First-principles data

| crystal | case | functional | remark | result |
|---|---|---|---|---|
| elementary step AlH(CH<sub>3</sub>)<sub>2</sub>* → AlH(CH<sub>3</sub>)* + CH<sub>3</sub>* on RhAl(110) (Al/Rh termination) precovered with 7.9 CH<sub>3</sub> per nm² | 1.01 nm² of surface per periodic cell | optB88-vdW//rev-vdW-DF2 | this method puts whole depositions too far uphill; the surface itself rearranges; the layer rearranges into a higher form than its reference, and a lower one may exist | ΔE of reaction with adsorbates at infinite separation 0.53 eV |
| H transfer from adsorbed cyclo[CH<sub>2</sub>CH<sub>2</sub>CHCHCH] to the Rh(100) surface to form adsorbed cyclopentadiene | - | optB88-vdW//rev-vdW-DF2 | not checked against measurements | ΔE of reaction with adsorbates at infinite separation -0.44 eV |
| amorphous SrTiO3 | reaction Sr-O + H2 → Sr-H + H-O of one molecule with one Sr-O bond, mean over 3 typical bonds | r2SCAN+rVV10 | this method missed its lab check on reaction energies; a learned potential made the glass; the search is unsure in glasses with a metal; reducing the cations instead may be far more favourable; many such bonds gave no path; at some sites the attacked bond doesn't fully break | reaction energy relative to the gas-phase molecule and the pristine glass (negative = exothermic) 1.20 eV |
| CHCCH(CH)O* dissociation into CHCHO* and CHC* on Ir(100) | - | rev-vdW-DF2 | not checked against measurements | ΔE of reaction with adsorbates at infinite separation -0.73 eV |
| Al(C<sub>2</sub>H<sub>5</sub>)Cl_ads → Al(C<sub>2</sub>H<sub>5</sub>)_ads + Cl_ads on aluminum-terminated Ni<sub>2</sub>Al<sub>3</sub>(10-11) | - | optB88-vdW//rev-vdW-DF2 | this method puts whole depositions too far uphill | ΔE of reaction with adsorbates at infinite separation -0.46 eV |
| the reaction CH3OH* → CH3O* + H* on Mo(321) precovered with 6.3 Br per nm² | 1.11 nm² cell | optB88-vdW//rev-vdW-DF2 | not checked against measurements | ΔE of reaction with adsorbates at infinite separation -1.36 eV |
| the reaction AlH(CH3)2* → AlH(CH3)* + CH3* on Al/Ni-terminated NiAl(110) precovered with 3.2 PF3 per nm² | 0.94 nm² cell | rev-vdW-DF2 | this method puts whole depositions too far uphill | ΔE of reaction with adsorbates at infinite separation -0.12 eV |
| F-terminated Si<sub>0.5</sub>Ge<sub>0.5</sub>(100)-(2×1) with one F per dimer atom | etch step (*Ge)(*Si)(*SiF)GeF + F2(g) → (*Ge)(*SiF)GeF2 + *SiF (F2 breaking the Ge-Si back bond), initial Ge coordination: F 1.75, Si 2.40, Si 2.47, Ge 2.44 Å, 2.40 Å bond broken, cell area 1.22 nm² | RPBE//r2SCAN+rVV10 | not checked against measurements; one random arrangement of the alloy | product energy relative to the separated reactants -5.50 eV |
| LaF3(0001) | ligand transfer F* + MoO2Cl2 → Cl* + MoO2FCl, which hands Cl to a top La atom (originally bonded to 9 F), 1.33 nm² cell | HSE06-D3(BJ)//r2SCAN+rVV10 | not checked against measurements; other bonds change too | overall reaction energy, separated reactants to separated products -0.14 eV; final-state energy before desorption, relative to the separated reactants -1.52 eV; E<sub>des</sub>(product) 1.38 eV |
| amorphous SiO<sub>2</sub> surface bearing 4.1 OH per square nanometre | etch step (*O)SiF3 + HF(g) + NH3(g) → *OH + NH3(g) + SiF4(g) (HF breaking the last Si-O back bond, with NH3 as the proton's relay; once the site has reacted with 2 HF), Si site with initial d(Si–F) = 1.57, 1.57, 1.57 Å and d(Si–O) = 1.59 Å, 1.45 nm² supercell | rev-vdW-DF2//r2SCAN+rVV10 | not checked against measurements; a structure isn't fully relaxed; one patch of a glass that a learned potential made; one site of one small amorphous model; the surface is metastable, as it has a lower form | overall reaction energy, separated reactants to separated products -0.07 eV; minimum ΔE<sub>rxn</sub> over the sites sampled (separated reactants → separated products) -0.11 eV; final-state energy before desorption, relative to the separated reactants -0.89 eV |
| Cl transfer to the surface (SiHCl<sub>3</sub>* → SiHCl<sub>2</sub>* + Cl*) on the Si-terminated (112) slab of tetragonal MoSi<sub>2</sub> with a preadsorbed Br layer of 6.5 atoms nm⁻² | 1.24 nm² of surface per periodic cell | RPBE//rev-vdW-DF2 | not checked against measurements; the surface itself rearranges; the layer rearranges into a lower form than its reference; the layer rearranges into a higher form than its reference, and a lower one may exist; the layer has a lower arrangement that the search missed | ΔE of reaction with adsorbates at infinite separation 1.72 eV |
| fivefold site of ScF<sub>3</sub>(100) | ligand transfer F* + Si(CH3)3(NMe2) → NMe2* + SiF(CH3)3, which hands NMe2 to a top Sc atom (originally bonded to 5 F), simulation cell with a 1.62 nm² cross-section parallel to the surface | r2SCAN+rVV10 | not checked against measurements; the product has a lower form | overall reaction energy, separated reactants to separated products 0.75 eV; E<sub>des</sub>(product) 1.27 eV |
| RuO<sub>2</sub>* → RuO* + O* on Al/Ru-terminated RuAl(110) | - | RPBE//rev-vdW-DF2 | this method puts whole depositions too far uphill | ΔE of reaction with adsorbates at infinite separation -0.54 eV |
| reaction Ti(N(CH3)2)3(Cp)* → Ti(N(CH3)2)2(Cp)* + N(CH3)2* on N/Ti-terminated TiN(100) | - | r2SCAN+rVV10//rev-vdW-DF2 | this method puts whole depositions too far uphill | ΔE of reaction with adsorbates at infinite separation -1.25 eV |
| elementary step *Hf(NH<sub>2</sub>)Br<sub>3</sub> → *Hf(HBr)(NH)Br<sub>2</sub> on the Hf/N-terminated (100) surface of HfN | - | RPBE//rev-vdW-DF2 | this method puts whole depositions too far uphill | ΔE of reaction with adsorbates at infinite separation 2.78 eV |
| SiCl<sub>2</sub>_ads → SiCl_ads + Cl_ads on silicon-terminated Mo<sub>5</sub>Si<sub>3</sub>(110) | - | rev-vdW-DF2 | not checked against measurements | ΔE of reaction with adsorbates at infinite separation -0.33 eV |
| bond scission in SiHN(C(CH<sub>3</sub>)(NCH(CH<sub>3</sub>)<sub>2</sub>))(CH(CH<sub>3</sub>)<sub>2</sub>)* giving iPr-amd* + SiH* on CoSi<sub>2</sub>(110) with mixed Co/Si termination | iPr-amd: N,N'-diisopropylacetamidinate | rev-vdW-DF2 | not checked against measurements | ΔE of reaction with adsorbates at infinite separation -0.59 eV |
| HCOOH(ads) → CHOH(ads) + O(ads) on Ru(0001) with 0.6 nm⁻² of preadsorbed para-cymene | 1.59 nm² cell, cymene: p-cymene | RPBE//rev-vdW-DF2 | not checked against measurements; an adsorbed state may be short-lived | ΔE of reaction with adsorbates at infinite separation -0.17 eV |
| (100) surface of β-ZrF<sub>4</sub> | ligand transfer F* + Al(C2H5)3 → C2H5* + AlF(C2H5)2, which hands C2H5 to a top Zr atom (originally bonded to 6 F), simulation cell with a 1.54 nm² cross-section parallel to the surface | RPBE//r2SCAN+rVV10 | not checked against measurements; the product has a lower form | overall reaction energy, separated reactants to separated products 1.00 eV; E<sub>des</sub>(product) 0.62 eV |
| fluorinated bixbyite Y2O3(111), with 3.1 F per nm² | ligand transfer F* + HCl → Cl* + HF, which hands Cl to a top Y atom (originally bonded to 3 O and 3 F), 1.94 nm² cell | HSE06-D3(BJ)//r2SCAN+rVV10 | not checked against measurements; the ligand ends on another atom | overall reaction energy, separated reactants to separated products -0.58 eV |
| β-Si<sub>3</sub>N<sub>4</sub>(0001) surface with 6.0 NH<sub>2</sub>/nm² and 6.0 NH/nm² | reaction N-Zr(NH2)(NMe2)2* + NH3 → N-Zr(NH2)2(NMe2)* + HNMe2 (co-reactant's ligand exchange; following N-H* + Zr(NMe2)4 → N-Zr(NMe2)3* + HNMe2 and then N-Zr(NMe2)3* + NH3 → N-Zr(NH2)(NMe2)2* + HNMe2; the grafted Zr is bonded to one NH and one NH2 of the surface), calculated in a cell of 1.50 square nanometers | rev-vdW-DF2//r2SCAN+rVV10 | not checked against measurements | overall reaction energy ΔE (isolated reactants → isolated products) 0.38 eV; net energy change from isolated reactants to isolated products at the most favorable site examined 0.23 eV; reaction energy ΔE from non-interacting reactants to adsorbed products, desorption not included -0.39 eV; ΔE<sub>des</sub> (gaseous product) 0.76 eV |
| (2×1) Ge(100) with Br on every dimer atom, one each | etch step (*Ge)2(*GeBr)GeBr + Br(g) → Ge-Br-Ge, with the radical bridging the two atoms whose bond has parted (Br• breaking the Ge-Ge dimer bond), simulation cell with a 1.28 nm² cross-section parallel to the surface | rev-vdW-DF2//r2SCAN+rVV10 | not checked against measurements; without the halogen atom's spin-orbit coupling | reaction energy relative to the separated reactants -0.94 eV |
| WO(C<sub>6</sub>H<sub>6</sub>)* → W(C<sub>6</sub>H<sub>6</sub>)* + O* on W(110) | - | rev-vdW-DF2 | this method puts whole depositions too far uphill; an adsorbate's ring lies on the surface, and has nearly left its metal | ΔE of reaction with adsorbates at infinite separation 0.04 eV |
| otherwise clean Si(001)-2×1 | reaction AlCl2* → AlCl* + Cl* (decomposition of an adsorbed fragment; the group's Cl moves to a surface Si atom that is three or more bonds from its site) at neighbouring atoms of two dimers in one row (Si-AlCl2 and Si-Cl), calculated in a cell of 2.36 square nanometers | r2SCAN+rVV10 | not checked against measurements; the surface rearranged as it relaxed | reaction energy ΔE 0.04 eV; reaction energy (to the product, at the best site found) -0.39 eV |
| reaction Al(C2H5)* → Al* + C2H5* on Al-terminated D023-ZrAl3(110) | - | RPBE//rev-vdW-DF2 | this method puts whole depositions too far uphill | ΔE of reaction with adsorbates at infinite separation 0.19 eV |
| the reaction SiIOC(CH3)(CHC(CH3)(O))* → SiOC(CH3)(CHC(CH3)(O))* + I* on Ni/Si-terminated NiSi(010) (axes b < a < c) | - | RPBE//rev-vdW-DF2 | not checked against measurements | ΔE of reaction with adsorbates at infinite separation -0.13 eV |
| H<sub>12</sub>Si<sub>108</sub> model of a-Si:H with 10% H | reaction Si-Si + CH3OH → Si-OCH3 + H-Si of one molecule with one Si-Si bond, lowest located in a site search for this bond type | rev-vdW-DF2 on r2SCAN+rVV10 geometries | the same calculation in r2SCAN+rVV10 missed its lab check on reaction energies; a learned potential made the glass; some cells of the glass have a lower form; includes a settling of the glass itself | reaction energy relative to the gas-phase molecule and the pristine glass (negative = exothermic) -1.76 eV |
| SiOₓ (amorphous, x = 1.5, cell formula Si<sub>44</sub>O<sub>66</sub>) | reaction Si-O + NH3 → Si-NH2 + H-O of one molecule with one Si-O bond, single bond of length 1.63 Å chosen for a low saddle-point energy, nearest neighbours 3 O and 1 Si for the attacked Si and 2 Si for the leaving O, angle at the latter 157° | PBE0-D3(BJ) on r2SCAN+rVV10 geometries | the same calculation in r2SCAN+rVV10 missed its lab check on reaction energies; the glass is a bond-switching model | reaction energy relative to the gas-phase molecule and the pristine glass (negative = exothermic) 0.59 eV |
| reaction Al(acac)* → Al* + acac* on Al/Cu-terminated η2-CuAl(001) (axes b < c < a) | acac: acetylacetonate | rev-vdW-DF2 | this method puts whole depositions too far uphill | ΔE of reaction with adsorbates at infinite separation 0.51 eV |